We ran r2SCAN on RbKCuF₆ [P312] and found that its F-site Vzz is 27.0 ×10²¹ V/m² and its EFG asymmetry parameter η at the F site is 0.04.